Computed values

1. gaseous Pt(OH), name: hydroxoplatinum: G0W0@ωB97X-D3(BJ)//ωB97X-D3(BJ) (remark: not checked against measurements) binding energy of occupied level 7, counted from the highest, with levels of like energy grouped 13.2 eV, binding energy of occupied level 8, counted from the highest, with levels of like energy grouped 13.5 eV, binding energy of occupied level 9, counted from the highest, with levels of like energy grouped 16.6 eV, binding energy of occupied level 10, counted from the highest, with levels of like energy grouped 30.4 eV
2. aqueous cleavage of the Si-O bond of SiF3-OSO2OH (a cluster model of SiO2 in sulfuric acid) by F⁻, 1 M etchant plus 3 more explicit water molecules, associative channel, second alternative to the lowest channel identified: r²SCAN-D4/SMD//B3LYP-D4 (remark: this method missed its lab check) Gibbs free energy barrier at 25 °C (largest rise from the reactants or any preceding minimum) 20.5 kJ mol⁻¹
3. m-zirconium oxide, complex formed by a N-for-O substitution and a N-for-O substitution, lowest formation energy configuration for each q: HSE06 (remark: not checked against measurements) formation enthalpy change ΔH$_{f}$ of the defect (q = +4, E$_{F}$ = E$_{VBM}$) at -1.5% hydrostatic volumetric strain 144 meV, formation enthalpy change ΔH$_{f}$ of the defect (q = +4, E$_{F}$ = E$_{VBM}$) at +1.5% hydrostatic volumetric strain -225 meV, formation energy at -2% (001) biaxial strain relative to the unstrained crystal, charge state +4, Fermi level at the valence band maximum -73 meV, formation energy at +2% (001) biaxial strain relative to the unstrained crystal, charge state +4, Fermi level at the valence band maximum -251 meV, ΔE$_{f}$ (q = +4, E$_{F}$ = E$_{VBM}$) at -1% strain under uniaxial stress along [100] -63 meV, ΔE$_{f}$ (q = +4, E$_{F}$ = E$_{VBM}$) at +1% strain under uniaxial stress along [100] 36 meV
4. elimination of one (CH$_{3}$)$_{3}$CN ligand from surface-bound Mo((CH$_{3}$)$_{3}$CN)2(N(CH$_{3}$)$_{2}$)2, leaving Mo((CH$_{3}$)$_{3}$CN)(N(CH$_{3}$)$_{2}$)2* and (CH$_{3}$)$_{3}$CN* on Mo(110) with a 11.4 Si/nm² precoverage, surface cell area 1.75 nm²: RPBE//rev-vdW-DF2 (remark: the surface itself rearranges) E$_{a}$,app (from the gas-phase reactant) 1.95 eV, E$_{TS}$(covered) − E$_{TS}$(clean), both relative to the gas phase 2.17 eV
5. transition state for conversion of InHCl$_{2}$ and H$_{2}$ into InH$_{2}$Cl and HCl by homogeneous vapor-phase protonolysis, singlet reaction channel: ωB97X-D3(BJ) interatomic distance R(H-Cl) of the incipient bond 1.51 Å, Mayer bond order of the forming H-Cl bond 0.52
6. Si nitride Si-N bond cleavage by H$_{2}$PO$_{4}$⁻ (Si(OH)$_{2}$F-NHSiH$_{3}$ cluster, aqueous phase), associative pathway, 3 additional explicit waters, etchant concentration 1 mol/L: ωB97M-V/SMD//B3LYP-D4 (remark: this method missed its lab check) free energy of the product complex with respect to the isolated reactants at 25 °C -25.4 kJ mol⁻¹
7. α-quartz SiO2(0001) with 9.7 geminal silanols per nm², ordered monolayer of the aminosilane C15H36N2Si (O-H* + R-SiMe2(NMe2) → O-SiMe2R* + HNMe2, R = 11-aminoundecyl), 3.25 molecules per nm², 2 per cell: rev-vdW-DF2 (remark: not checked against measurements) grafting energy per molecule from the vapour onto the ungrafted surface (favourable when negative) -0.92 eV, energy change per unit area on reaction of the gas with the uncoated surface (negative if energy is released) -3.0 eV/nm²
8. amorphous In2O3, O atom (bonded to 4 In at 2.14 to 2.29 Å) (the higher in coupling of 2 such), defect-free, quenched sample 5: HSE06 on r²SCAN geometries (remark: such values missed their lab check; a learned potential made the glass) NQCC C_Q for ¹⁷O 2.21 MHz
9. hydroxylated (-111) surface of monoclinic HfO$_{2}$ with 2.3 terminal OH/nm² and 2.3 bridging OH/nm², band of the bend of OH bonded to two Hf (the lower in wavenumber of 2 such; 2 modes per cell) at the reacting site before the step O-H* + SiH3(NSi2H6) → O-SiH3* + disilazane, cell area 1.3 nm²: rev-vdW-DF2 (remark: not checked against measurements) surface-normal component of the infrared intensity per cell 49 km/mol
10. tetragonal rutile stannic oxide, vanadium-for-Sn substitution, charge 0, spin 1/2, about D2h symmetry, nucleus: Sn with 6 O at 2.05 to 2.10 Å, 3.69 Å from the atom with the most spin, mean of 4 alike: PBEsol on HSE06 geometries (remark: the isotropic part lacks core polarization) isotropic ¹¹⁹Sn hyperfine coupling constant A$_{iso}$ -154 MHz, ¹¹⁹Sn dipolar hyperfine coupling T (A∥ = a$_{iso}$ + 2T) -0.43 MHz
11. Ge diffusion along the coincidence interface of Ir(111) with O-terminated α-quartz SiO$_{2}$(0001), lattices matched 13:4 by surface cells, in-plane rotation 13.9°, SiO$_{2}$ lattice strained to fit by -0.4% and -0.4%: r2SCAN (remark: this method missed its lab check; an idealized interface) E$_{m}$ of the substitutional Ge–Ir vacancy pair along [-101] 2.60 eV, E$_{m}$ of the substitutional Ge–Ir vacancy pair along [1-21] 2.60 eV
12. antipolar Pbca phase of Hf$_{0.5}$Zr$_{0.5}$O$_{2}$ with Sr substituted on 3.12% of the cation sites and 1.56% of the O sites vacant for charge compensation, Zr$_{16}$Hf$_{15}$SrO$_{63}$ SQS supercell, one configuration, matched to the polar phase's (111) plane at -1% biaxial strain, own lowest-energy orientation: PBEsol (remark: not checked against measurements) smallest pseudocubic lattice constant 5.005 Å, intermediate pseudocubic lattice constant 5.070 Å, long-axis lattice parameter of the pseudocubic cell 5.229 Å
13. cluster of 2 Au atoms on the bare RuAl(110) surface, minimum-energy configuration found, non-reacted with the surface: PBEsol (remark: the same calculation in r2SCAN+rVV10 missed its lab check) E$_{b}$/n relative to isolated adatoms (positive = attractive) 0.11 eV, dissociation energy for loss of one atom as an isolated adatom 0.21 eV, E/atom above the bulk metal 0.01 eV, E$_{bind}$ per atom, free-atom reference (positive = stable) 3.73 eV
14. a-InGaZnO$_{4}$ (cooling rate 270 K/ps), O atom (neighbours Ga at 1.84 Å (which has 4 O), Ga at 1.91 Å (5 O), Zn at 2.02 Å (5 O)), quenched, defect-free, sample ID 5, 1 eV broadening applied, energy calibrant: measured ZnO peak: r²SCAN with half a core hole (remark: such values missed their lab check; a learned potential made the glass) oxygen K-edge photoabsorption onset (defined by σ reaching 0.25 Mb) 532.29 eV, O K-edge XAS intensity-weighted average energy (IWAE, 528–548 eV) 539.34 eV, O K-edge XAS peak position (1st of 3 peaks) 535.6 eV, energy of the 2nd of 3 peaks in the O K-edge XANES 539.5 eV, energy of the 3rd of 3 peaks in the O K-edge XAS spectrum 545.4 eV
15. CH$_{3}$C(CH$_{3}$)NH(a) → CH$_{3}$C(CH$_{3}$)N(a) + H(a) on the Al-terminated (100) face of NiAl: rev-vdW-DF2 d$_{TS}$(N-H), breaking bond 1.32 Å, abs(ν$_{imag}$) at the TS, rigid slab 1161 1/cm, transition-state net Bader charge of the adsorbate -1.14 e, zero-point energy contribution to the forward activation barrier -0.23 eV
16. the reactant complex of the gas-phase oxidative addition Rh(CH2CHCH2)(CO) + HF → RhH(CH2CHCH2)F(CO), singlet: ωB97M-V//ωB97X-D3(BJ) (remark: not checked against measurements) relative enthalpy ΔH at 298 K (isolated reactants taken as zero) -31.4 kJ mol⁻¹
17. amorphous In-Zn-O with In:Zn = 2:1, Zn atom (bonded to 4 O; 3.18 Å from the defect) at interstitial H (charge -1; as a hydroxyl; nearest metals Zn at 2.3 Å, Zn at 2.4 Å, Zn at 2.7 Å, In at 2.7 Å and In at 3.0 Å): r2SCAN (remark: not checked against measurements; a learned potential made the glass; it may ionize in a larger cell; metals trap two of the electrons, and in HSE06 such forms are almost never as stable as charge +1; without the cell's charged background, about 0.2 eV higher per unit of positive charge; with the core hole its sign may differ) initial-state contribution to the Zn 1s binding energy shift from the average over Zn atoms in the defect-free film 0.30 eV, Zn 1s BE shift (initial state only, same atom, defective minus pristine) 0.14 eV
18. ligand-exchange reaction SiH$_{2}$I$_{2}$ + Si(CH$_{3}$)$_{3}$[N(CH$_{3}$)$_{2}$] → SiH$_{2}$IN(CH$_{3}$)$_{2}$ + SiI(CH$_{3}$)$_{3}$ in the gas phase: ωB97X-D3(BJ) ΔS$_{rxn}$ at 298 K and 1 bar -5.0 J/(mol K), ZPE contribution to the enthalpy of reaction 2.6 kJ mol⁻¹
19. orthorhombic antimony(III) selenide (Pnma), Pt-for-Sb substitution, at the 4c position, 6 × Se at ⟨d⟩ = 2.95 Å, Δμ = 0 for every species exchanged, relative to its elemental phase: r²SCAN+rVV10 with HSE06 band edges (remark: not checked against measurements) defect formation energy at mid-gap 0.56 eV, most stable charge state with the Fermi level at midgap -1 e
20. TiN/o-Hf$_{0.5}$Zr$_{0.5}$O$_{2}$/TiN stack in short circuit ((001)-oriented Pca2_1 film, Ti-terminated (111) electrodes), N = 8 cation planes, ordered alloy, strained rock-salt TiN fitted to the film, atomically sharp single-domain model, polarization referenced to cubic fluorite, Ru replacing the electrode metal in the plane touching the top interface, polarization directed away from the top interface: LDA on r²SCAN+rVV10 geometries (remark: the same calculation in HSE06 missed its lab check; the film became distorted at an interface) electron barrier height for polarization directed away from the interface 1.10 eV, n-type SBH (polarization into the interface) 0.27 eV, hole barrier height for polarization directed away from the interface 2.84 eV, hole barrier height for polarization directed toward the interface 3.68 eV
21. MoN (molybdenum mononitride) (Pnma), Ca diffusing by the vacancy mechanism, substituting for Mo, with an Mo vacancy partner, cell setting b < c < a: PBEsol on r²SCAN geometries (remark: the same calculation in r2SCAN missed its lab check; the perfect host can distort, which makes this less sure; a structure wasn't relaxed in its final electronic state) Q at fixed vacancy concentration 2.79 eV
22. gaseous Sb(vinyl)3, name: trivinylantimony: binary-encounter-Bethe (BEB) theory on G0W0 levels//ωB97X-D3(BJ) (remark: not checked against measurements) σ$_{ion}$ (total, electron impact, 10 eV) 0.341 Å², σ$_{ion}$ (total, electron impact, 12 eV) 1.81 Å², σ$_{ion}$ (total, electron impact, 15 eV) 4.48 Å², σ$_{ion}$ (total, electron impact, 20 eV) 9.20 Å², σ$_{ion}$ (total, electron impact, 30 eV) 15.7 Å², σ$_{ion}$ (total, electron impact, 50 eV) 20.4 Å²
23. Mo-decorated Σ5 (310)[001] symmetric tilt grain boundary in bcc W, substitutional solute on the W site, 1.26 atoms nm⁻²: LAK + Landauer transport (remark: the same calculation in r2SCAN missed its lab check on pure metals' clean boundaries; may not be converged) solute-induced increase in specific grain boundary resistance -0.010 fΩ m², RA product 1.28 fΩ m², mean electron reflectivity 49.4 %, Landauer conductance divided by cross-sectional area 0.3872 ×10¹⁵ S/m²
24. Ga vacancy near the interface between Al$_{2}$O$_{3}$ and As-terminated In$_{0.5}$Ga$_{0.5}$As(001), at 8.3 Å into In$_{0.5}$Ga$_{0.5}$As off interface 1, the As-terminated In$_{0.5}$Ga$_{0.5}$As (001) upper face bordering Al$_{2}$O$_{3}$, with bonds to 4 As: HISS (remark: one site in one model; not converged with the cell's size; a broken-symmetry spin state; the same calculation in HSE06 missed its lab check) effective U for charge state -2 0.37 eV